Within r2SCAN with hybrid band edges, an a-Ca0.6Si0.4O1.4 gate dielectric on Si (remark: a learned potential made the glass; this method failed its lab check) is found to have a conduction-band offset ΔEc (Ca0.6Si0.4O1.4 relative to Si) of 1.886 eV and a valence-band offset ΔEv (barrier for holes) of 3.772 eV. the cubic HfO2 (110)/GaSb (110) interface was studied in r2SCAN+rVV10, where its work of separation equals 0.97 J/m², its smallest cross-interface atomic separation equals 1.83 Å and its interface dipole equals -1.58 eV. MoSeTe on In2Se3-oct was studied in r2SCAN+rVV10 with HSE06 band edges (remark: unreliable, as it has next to no gap), where its barrier height for electrons going from In2Se3-oct to MoSeTe equals 1.473 eV. Within r2SCAN+rVV10, CuInSe2 (110) on InGaAs2 (112) [zincblende (110)], lattice match 2 (remark: not checked against measurements) is found to have a barrier height for holes going from CuInSe2 to InGaAs2 of 0.08 eV and a barrier height for electrons going from InGaAs2 to CuInSe2 of -0.14 eV. GaP (110) on AlAs (110) was studied in r2SCAN+rVV10 (remark: this method missed its lab check), where its barrier height for electrons going from AlAs to GaP equals 0.10 eV. Ni2Ge on top of Ge (110) was studied in r2SCAN meta-GGA, where its specific interfacial energy equals 0.78 J/m². Within r2SCAN+rVV10, CoAl (110)/Sb2O3 (100) (valentinite structure) is found to have an interface spacing of 2.29 Å. Within a dielectric-dependent hybrid + SOC, the LaScO3/Ba0.5Pb0.5Sn0.5Ti0.5O3 interface (substrate: NdScO3(001)) (remark: this method failed a lab check: barrier for electrons) is found to have a barrier height for electrons going from LaScO3 to Ba0.5Pb0.5Sn0.5Ti0.5O3 of -1.811 eV.